Calculated properties

A Zn atom (bonded to 4 O; 3.83 Å from the defect) at an O vacancy (charge 0; the missing O was bonded to 3 In; nearest metals In at 1.8 Å, In at 2.3 Å, In at 2.3 Å, Ga at 3.6 Å and Zn at 3.6 Å) in amorphous InGaZnO4 of low density (5.53 g/cm³) was studied in r2SCAN meta-GGA (remark: such values missed their lab check; a learned potential made the glass), where its ⁶⁷Zn quadrupole coupling C_Q (eQV_zz/h) equals 27.6 MHz and its quadrupole asymmetry parameter η equals 0.38.
Within r2SCAN meta-GGA, a Zn atom (bonded to 4 O; 3.82 Å from the defect) at an O vacancy holding one H (charge +1; as H on metal; the missing O was bonded to 1 In and 3 Zn; nearest metals Zn at 1.8 Å, In at 2.1 Å, Zn at 2.3 Å, Zn at 2.5 Å and Zn at 3.6 Å) in non-crystalline In–Ga–Zn oxide with [In]:[Ga]:[Zn] = 1:1:2 (remark: such values missed their lab check; a learned potential made the glass) is found to have a ⁶⁷Zn quadrupole coupling C_Q (eQV_zz/h) of 25.9 MHz and a quadrupole asymmetry parameter η of 0.71.
A Zn atom (bonded to 4 O; 3.08 Å from the defect) at an O vacancy holding one H (charge +1; as H on metal; the missing O was bonded to 3 In and 1 Zn; nearest metals Zn at 2.0 Å, In at 2.1 Å, In at 2.2 Å, In at 2.7 Å and Zn at 2.8 Å) in a-In-Zn-O (cation ratio In:Zn = 1:3) was studied in LAK on r²SCAN geometries (remark: such values missed their lab check; a learned potential made the glass; the sign means little, as η is near 1), where its ⁶⁷Zn quadrupole coupling C_Q (eQV_zz/h) equals 14.6 MHz.
A Zn atom (bonded to 4 O; 3.70 Å from the defect) at interstitial H (charge -1; as a hydroxyl; nearest metals Zn at 2.4 Å, Zn at 2.5 Å, Zn at 2.6 Å, Ga at 2.6 Å and Zn at 3.0 Å) in non-crystalline In–Ga–Zn oxide with [In]:[Ga]:[Zn] = 1:3:6 was studied in HSE06 on r²SCAN geometries (remark: such values missed their lab check; a learned potential made the glass; metals trap two of the electrons, and in HSE06 such forms are almost never as stable as charge +1; includes a lasting rearrangement of the glass), where its ⁶⁷Zn quadrupole coupling C_Q (eQV_zz/h) equals -14.5 MHz.
A Zn atom (bonded to 4 O; 3.75 Å from the defect) at interstitial H (charge +1; as a hydroxyl; nearest metals Ga at 2.4 Å, Zn at 2.6 Å, In at 2.6 Å, Ga at 3.1 Å and Ga at 3.5 Å) in non-crystalline In–Ga–Zn oxide with [In]:[Ga]:[Zn] = 1:1:4 was studied in r2SCAN meta-GGA (remark: such values missed their lab check; a learned potential made the glass), where its ⁶⁷Zn quadrupole coupling C_Q (eQV_zz/h) equals -19.8 MHz and its quadrupole asymmetry parameter η equals 0.34.
Within HSE06 on r²SCAN geometries, a Zn atom (bonded to 4 O at 1.97 to 2.00 Å) in a-Ga-Zn-O (cation ratio Ga:Zn = 1:5) (quenched, defect-free, sample ID 1) (remark: such values missed their lab check; a learned potential made the glass) is found to have a ⁶⁷Zn quadrupole coupling C_Q (eQV_zz/h) of 11.3 MHz.
A Zn atom (bonded to 4 O; 3.24 Å from the defect) at interstitial H (charge -1; as H on metal; nearest metals Ga at 1.7 Å, Zn at 2.0 Å, Zn at 2.4 Å, Zn at 2.8 Å and Zn at 3.2 Å) in amorphous In-Ga-Zn oxide (In:Ga:Zn = 2:1:3) was studied in LAK on r²SCAN geometries (remark: such values missed their lab check; a learned potential made the glass; usually not the lowest form at this charge), where its ⁶⁷Zn quadrupole coupling C_Q (eQV_zz/h) equals 22.8 MHz.
Within r2SCAN meta-GGA, a Zn atom (bonded to 4 O; 3.86 Å from the defect) at an O vacancy holding one H (charge -1; as H on metal; the missing O was bonded to 2 Ga and 1 Zn; nearest metals Ga at 1.6 Å, Ga at 1.7 Å, Zn at 2.1 Å, Zn at 2.6 Å and Zn at 3.5 Å) in a-Ga-Zn-O (cation ratio Ga:Zn = 1:2) (remark: such values missed their lab check; a learned potential made the glass; metals trap two of the electrons, and in HSE06 such forms are almost never as stable as charge +1) is found to have a ⁶⁷Zn quadrupole coupling C_Q (eQV_zz/h) of 13.7 MHz and a quadrupole asymmetry parameter η of 0.67.